[DFT-PBEsol] α-cristobalite SiO2(101) with 4.9 single silanols per nm², band of the Si-O stretch of OH bonded to Si (mixed with the bend of OH bonded to Si; motion of the slab's own bonds; 8 modes per cell) at the reacting site after the step O-MoOCl3* + H2O → O-MoOCl2(OH)* + HCl (earlier: MoOCl4 binds at O-H and loses Cl as HCl), 1.6 nm² cell (remark: not checked against measurements; the product may have lower forms): IR intensity per cell with the field normal to the surface = 260 km/mol